DFT results

When Zn diffusion along the coincidence interface of Mo(110) with β-Si3N4(0001) (matched at 15:2 surface cells, rotated by 19.5°, Si3N4 strained by 3.6% and 1.5%) is calculated with PBEsol (remark: the same calculation in r2SCAN missed its lab check; an idealized interface), the migration barrier of the pair of substitutional Zn and a vacancy on Mo sites (along [-111]) is 2.98 eV, the migration barrier of the pair of substitutional Zn and a vacancy on Mo sites (along [1-12]) is 2.98 eV, the migration barrier of the Zn interstitial or interstitialcy (along [-111]) is 3.18 eV and the migration barrier of the Zn interstitial or interstitialcy (along [1-12]) is 3.18 eV.

We ran HSE06 on r²SCAN geometries on Au_Ga substitutional defect at a 90° Shockley partial with As core in GaAs [F-43m] (Burgers vector 1/6⟨112⟩, line along ⟨110⟩, glide plane (111), core structure: glide set, with the double-period reconstruction, one defect per 16.0 Å of line) (remark: the same calculation in r2SCAN missed its lab check in Si; includes the potential of a charged line, which depends on the cell) and found that its binding energy to the dislocation (positive if they attract, Fermi level 0.25 eV above the valence band) is 1.15 eV and its binding energy to the dislocation (positive if they attract, Fermi level 1.11 eV above the valence band) is 1.32 eV.

We ran r²SCAN ΔSCF on r²SCAN+rVV10 geometries on a Zr atom (bonded to 4 N, and to 2 Ge of the surface) of intact adsorbed Zr(NMe2)4 on p(2×2) asymmetric-dimer reconstruction of clean Ge(100) (coverage = 0.78/nm2) (remark: its lab check passed, but had no case like this; its calibration, in a metal, may not carry over; less sure, as electrons probably drifted into a level that the hole pulls down; less sure for a transition metal in a compound) and found that its core-level Zr 3d5/2 binding energy (from the vacuum level of the adsorbate-free surface, calibrated to one measured line) is 185.79 eV.

When cobalt at the titanium position (CoTi) in anatase (TiO2) (total magnetization (μB): 3 for q = +2, 2 for q = +1, metastable minimum for q = +2) is calculated with DD-r²SCAN + one-dimensional multiphonon theory with HSE06 coupling (remark: the same atoms are lower as another defect; the host also self-traps holes; from an extrapolated curve; such values missed their lab check badly, and real capture can be far faster), the direct multiphonon capture cross-section at 300 K (hole capture at charge +1) is 9.4e-16 cm².

When the etch step (*Si)SiI3 → *SiI + SiI2(g) (SiI2 leaving; once the site has reacted with 2 HI) on Si(100)-(2×1), with one H on each dimer atom (1.18 nm² cell) is calculated with HSE06-D3(BJ)//r²SCAN+rVV10 (remark: its k-points omit Γ, so the gap may be too wide), the computed gap of the thin slab with its surface states (before the step) is 2.22 eV, the highest occupied level of the slab (before the step, relative to vacuum) is -5.77 eV and the lowest unoccupied level of the slab (before the step, relative to vacuum) is -3.55 eV.

We ran HSE06 on interstitial platinum (Pt_i) in InP (in the lowest-energy configuration along its migration path) (remark: the same calculation in r2SCAN missed its lab check) and found that its lowest principal value of the elastic dipole (positive if it expands the crystal) (charge 0) is 4.9 eV, its middle principal value of the elastic dipole (positive if it expands the crystal) (charge 0) is 5.7 eV and its highest principal value of the elastic dipole (positive if it expands the crystal) (charge 0) is 7.2 eV.

When the aqueous oxidation of the Ge-Si bond of Ge(SiH3)3-SiH3 (a cluster model of SiGe) by H2O2 with F⁻ (3 further explicit waters, etchant at 1 mol/L, its parts already together, a second alternative to the lowest path found, multistep oxidation) is calculated with ωB97M-V/SMD//B3LYP-D4 (remark: this method missed its lab check; ωB97M-V's barriers for Ge and SiGe are far above those from measured etch rates), the Gibbs energy barrier at 25 °C (largest rise from the reactants or any minimum reached first) is 87.4 kJ/mol.

We ran r²SCAN+rVV10 on the etch step (*N)(*O)2Si(NH2) + HF(g) → (*N)(*O)2SiF + NH3(g) (HF replacing NH2) on amorphous Si2N2O with 1.7 NH2, 3.4 OH and 3.4 NH per nm² (at the Si that starts bonded to O at 1.63, O at 1.64, N at 1.71 and N at 1.72 Å, whose 1.71 Å bond breaks, 1.18 nm² cell) (remark: one patch of a glass that a learned potential made; one site of one small amorphous model; the surface is metastable, as it has a lower form) and found that its computed gap of the thin slab with its surface states (before the step) is 4.44 eV and its computed gap of the thin slab with its surface states (at the transition state) is 4.30 eV.

When Ir(CH2CHCH2)3* + O* → Ir(CH2CHCH2)2(CH2CHCH)* + OH* on Ir(211) (7.7 O/nm² precoverage) (A = 1.82 nm²) is calculated with RPBE//rev-vdW-DF2 (remark: a lower path, on which other bonds change too, may exist), the activation barrier from the separately adsorbed reactants is 3.12 eV.

When Si–O bond scission of Si(OH)2–O by HF together with H3PO4 in water, cyclic Si(OH)2O(SiH2O)2 (cluster model for strained SiO2) (associative mechanism, 3 additional explicit waters, preformed etchant complex at 1 mol/L) is calculated with ωB97M-V/SMD//B3LYP-D4 (remark: this method missed its lab check), the electronic energy of the reactant complex relative to the separated reactants is -33.3 kJ/mol, the electronic energy of the first transition state relative to the separated reactants (Si-F forms) is -18.6 kJ/mol, the electronic energy of the intermediate relative to the separated reactants (adduct) is -37.4 kJ/mol, the electronic energy of the second transition state relative to the separated reactants (Si-O breaks and H transfer) is -20.9 kJ/mol and the electronic energy of the product complex relative to the separated reactants is -69.5 kJ/mol.

When additional Cl atom adsorbed on the Si-terminated (10-12) surface of TaSi2 carrying 7.9 preadsorbed Cl per nm² (A = 1.53 nm²) is calculated with optB88-vdW//rev-vdW-DF2 (remark: the same calculation in rev-vdW-DF2 missed its lab check on clean surfaces; the surface itself rearranges; the layer rearranges into a lower form than its reference; the layer has a lower arrangement that the search missed; may include a further rebuilding of the surface), the adsorption energy (negative if bound) is -2.84 eV and the change in adsorption energy from the clean surface (positive if weaker) is 0.73 eV.

When an O atom (bonded to 4 In; 2.93 Å from the defect) at an O vacancy holding one H (charge +1; as H on metal; the missing O was bonded to 3 In and 1 Ga; nearest metals Ga at 1.9 Å, In at 2.2 Å, In at 2.3 Å, In at 2.7 Å and Zn at 3.0 Å) in amorphous In-Ga-Zn oxide (In:Ga:Zn = 3:1:2) is calculated with r2SCAN (remark: not checked against measurements; a learned potential made the glass; without the cell's charged background, about 0.2 eV higher per unit of positive charge; with the core hole its sign may differ), the initial-state O 1s binding-energy shift (relative to its element's mean in the defect-free film) is -0.07 eV and the initial-state O 1s binding-energy shift (relative to the same atom without the defect) is -0.04 eV.

When an O atom (neighbours Ga at 1.93 Å (which has 3 O), Zn at 1.96 Å (4 O), In at 2.13 Å (5 O), Zn at 2.25 Å (5 O); 3.06 Å from the defect) at an O vacancy (charge 0; the missing O was bonded to 2 Ga and 1 Zn; nearest metals Ga at 1.5 Å, Ga at 1.7 Å, Zn at 2.0 Å, Zn at 3.5 Å and Ga at 3.6 Å) in amorphous mixed oxide of indium, gallium and zinc in the atomic proportions 1:1:2 (1 eV broadening, energies calibrated against the measured ZnO peak) is calculated with r²SCAN with a full core hole (remark: not checked against measurements; a learned potential made the glass), the peak cross-section of the O K-edge absorption (1st of 3 peaks) is 0.86 Mb, the peak cross-section of the O K-edge absorption (2nd of 3 peaks) is 0.95 Mb and the peak cross-section of the O K-edge absorption (3rd of 3 peaks) is 0.44 Mb.

When antipolar orthorhombic (Pbca) ZrO2 with Ce on 6.25% of the cation sites (clamped to the polar phase's (001) plane at +2% biaxial strain, in its own lowest orientation, one quasi-random Zr30Ce2O64 cell) is calculated with PBEsol (remark: not checked against measurements), the shortest edge of the pseudocubic cell is 4.967 Å, the middle edge of the pseudocubic cell is 5.179 Å and the longest edge of the pseudocubic cell is 5.379 Å.

We ran r²SCAN+rVV10 on the reaction In-O + HF → In-F + H-O of one molecule with one In-O bond in InGaZnO4 in the amorphous state (at a single 2.12 Å bond chosen for a low-lying transition state, where the attacked In has 6 O neighbours and the leaving O has 1 Zn and 2 In neighbours at 116° and 138° to that bond, in the product) (remark: a learned potential made the glass; other bonds change too; the molecule falls apart with no barrier; the attacked bond doesn't fully break) and found that its Bader charge of the attacked In is 1.99 e, its Bader charge of the leaving O is -1.29 e, its Bader charge of the molecule's F is -0.81 e and its Bader charge of the transferred H is 0.64 e.

When Cr substituting for Re at the I2 intrinsic stacking fault on (0001) in Re [P63/mmc] is calculated with r2SCAN, the magnetic moment of Cr (on the site nearest the fault plane) is 1.88 μB and the magnetic moment of Cr (far from the fault) is 2.19 μB.